crystal, system, functional, Hirshfeld α − β electron population per carbonyl ligand, Hirshfeld fragment spin population of OH2
gaseous MnCp(CO)2(OH2)⁺, "doublet, cation of: aquadicarbonyl(cyclopentadienyl)manganese", ωB97X-D3(BJ), 0.00, 0.03